gaseous ScCl2Br (name: bromodichloroscandium) was studied in ωB97M-V//ωB97X-D3(BJ) (remark: not checked against measurements), where its vertical ionization potential equals 11.02 eV, its ionization energy (adiabatic) equals 10.45 eV, its vertical electron affinity (VEA) equals 1.70 eV, its adiabatic EA equals 2.00 eV and its vertical electron detachment energy of the anion equals 2.26 eV. Within r²SCAN-D4//ωB97X-D3(BJ), gaseous NH2I (name: iodoamine) (remark: this method's mean absolute error is over its lab check's limit) is found to have a vertical ionization potential of 9.14 eV. gaseous C2H5Br (name: bromoethane) was studied in PBE0-D3(BJ)//ωB97X-D3(BJ), where its vertical ionization potential equals 10.14 eV and its ionization energy (adiabatic) equals 10.06 eV. gaseous GaH(NMe2)2 (name: bis(dimethylamido)hydridogallium) was studied in PBE0-D3(BJ)//ωB97X-D3(BJ), where its vertical ionization potential equals 7.36 eV. gaseous SiF2(NH2)2 (name: diaminodifluorosilane) was studied in PBE0-D3(BJ)//ωB97X-D3(BJ) (remark: not checked against measurements), where its vertical ionization potential equals 10.42 eV and its ionization energy (adiabatic) equals 9.46 eV. Within CCSD(T)//ωB97X-D3(BJ), gaseous GeEtCl (name: chloro(ethyl)germanium) (remark: not checked against measurements) is found to have a vertical ionization potential of 8.94 eV, an ionization energy (adiabatic) of 8.56 eV, a vertical electron affinity (VEA) of 0.88 eV, an adiabatic EA of 1.07 eV and a vertical electron detachment energy of the anion of 1.23 eV. gaseous SeMe2 (name: dimethylselenium) was studied in PBE0-D3(BJ)//ωB97X-D3(BJ), where its vertical ionization potential equals 8.22 eV. gaseous IrCp(CO) (name: carbonyl(cyclopentadienyl)iridium) was studied in PBE0-D3(BJ)//ωB97X-D3(BJ) (remark: not checked against measurements; a ground state's spin is unsure), where its vertical ionization potential equals 7.18 eV, its ionization energy (adiabatic) equals 6.94 eV, its vertical electron affinity (VEA) equals 1.28 eV and its adiabatic EA equals 1.56 eV. Within PBE0-D3(BJ)//ωB97X-D3(BJ), gaseous BH(OEt) (name: ethoxohydridoboron) (remark: not checked against measurements) is found to have a vertical ionization potential of 7.93 eV, an ionization energy (adiabatic) of 6.28 eV, an adiabatic EA of -0.02 eV and a vertical electron detachment energy of the anion of 0.26 eV. gaseous AlEt2Cl (name: chlorodiethylaluminium) was studied in CCSD(T)//ωB97X-D3(BJ), where its vertical ionization potential equals 9.57 eV and its ionization energy (adiabatic) equals 8.87 eV. gaseous TaH2Cl3 (name: trichlorodihydridotantalum) was studied in PBE0-D3(BJ)//ωB97X-D3(BJ) (remark: not checked against measurements), where its vertical ionization potential equals 10.45 eV, its adiabatic ionization energy (rearranged cation) equals 8.42 eV, its vertical electron affinity (VEA) equals 1.49 eV, its adiabatic EA equals 1.77 eV and its vertical electron detachment energy of the anion equals 2.11 eV. Within PBE0-D3(BJ)//ωB97X-D3(BJ), gaseous MoCl(CO)2 (name: dicarbonylchloromolybdenum) (remark: not checked against measurements; a ground state's spin is unsure) is found to have a vertical ionization potential of 8.50 eV, an ionization energy (adiabatic) of 7.92 eV, a vertical electron affinity (VEA) of 2.06 eV and an adiabatic EA of 2.45 eV. Within PBE0-D3(BJ)//ωB97X-D3(BJ), gaseous GaMe(iPr) (name: isopropyl(methyl)gallium) (remark: not checked against measurements) is found to have a vertical ionization potential of 6.74 eV, an ionization energy (adiabatic) of 5.76 eV, a vertical electron affinity (VEA) of 0.55 eV, an adiabatic EA of 0.96 eV and a vertical electron detachment energy of the anion of 1.23 eV. gaseous Cu(acac)2 (name: bis(acetylacetonato)copper) was studied in r²SCAN-D4//ωB97X-D3(BJ) (remark: not checked against measurements), where its vertical ionization potential equals 7.52 eV, its vertical electron affinity (VEA) equals 0.41 eV, its adiabatic EA equals 1.00 eV and its vertical electron detachment energy of the anion equals 2.14 eV. Within ωB97M-V//ωB97X-D3(BJ), gaseous SF2Br (name: bromodifluorosulfur) (remark: not checked against measurements) is found to have a vertical ionization potential of 10.44 eV, a vertical electron affinity (VEA) of 2.57 eV, an adiabatic EA of 3.61 eV and a vertical electron detachment energy of the anion of 4.12 eV. Within B2GP-PLYP-D3(BJ)//ωB97X-D3(BJ), gaseous MgEt(NH2) (name: amido(ethyl)magnesium) (remark: not checked against measurements) is found to have a vertical ionization potential of 8.57 eV, an ionization energy (adiabatic) of 8.02 eV, an adiabatic EA of 0.13 eV and a vertical electron detachment energy of the anion of 0.59 eV. gaseous SeCl(OMe) (name: chloro(methoxo)selenium) was studied in CCSD(T)//ωB97X-D3(BJ) (remark: not checked against measurements), where its vertical ionization potential equals 9.04 eV, its ionization energy (adiabatic) equals 8.74 eV, its vertical electron affinity (VEA) equals 0.06 eV, its adiabatic EA equals 1.65 eV and its vertical electron detachment energy of the anion equals 3.53 eV. Within CCSD(T)//ωB97X-D3(BJ), gaseous VCl4 (name: vanadium tetrachloride) (remark: not checked against measurements; a large triples correction) is found to have a vertical ionization potential of 8.97 eV, an ionization energy (adiabatic) of 8.90 eV, a vertical electron affinity (VEA) of 3.41 eV, an adiabatic EA of 3.87 eV and a vertical electron detachment energy of the anion of 4.27 eV. gaseous TeCl(SMe) (name: chloro(methanethiolato)tellurium) was studied in CCSD(T)//ωB97X-D3(BJ) (remark: not checked against measurements), where its vertical ionization potential equals 8.56 eV, its ionization energy (adiabatic) equals 8.33 eV, its vertical electron affinity (VEA) equals 0.51 eV, its adiabatic EA equals 1.80 eV and its vertical electron detachment energy of the anion equals 3.18 eV. Within ωB97M-V//ωB97X-D3(BJ), gaseous SiMe2F (name: fluorodimethylsilicon) (remark: not checked against measurements) is found to have a vertical ionization potential of 7.78 eV, an ionization energy (adiabatic) of 6.60 eV, a vertical electron affinity (VEA) of 0.57 eV and a vertical electron detachment energy of the anion of 1.75 eV. gaseous TiF3(NH2) (name: amidotrifluorotitanium) was studied in CCSD(T)//ωB97X-D3(BJ) (remark: not checked against measurements), where its vertical ionization potential equals 10.94 eV, its ionization energy (adiabatic) equals 10.18 eV, its vertical electron affinity (VEA) equals 0.35 eV and its adiabatic EA equals 1.17 eV. Within r²SCAN-D4//ωB97X-D3(BJ), gaseous Ir(acac)3 (name: tris(acetylacetonato)iridium) (remark: not checked against measurements) is found to have a vertical ionization potential of 6.44 eV and an ionization energy (adiabatic) of 6.32 eV. Within B2GP-PLYP-D3(BJ)//ωB97X-D3(BJ), gaseous SiCl3I (name: trichloroiodosilane) is found to have a vertical ionization potential of 10.12 eV and an ionization energy (adiabatic) of 9.73 eV. Within PBE0-D3(BJ)//ωB97X-D3(BJ), gaseous TiCl(OMe) (name: chloro(methoxo)titanium) (remark: not checked against measurements) is found to have a vertical ionization potential of 7.40 eV, an ionization energy (adiabatic) of 7.13 eV, a vertical electron affinity (VEA) of 0.67 eV, an adiabatic EA of 0.70 eV and a vertical electron detachment energy of the anion of 0.73 eV.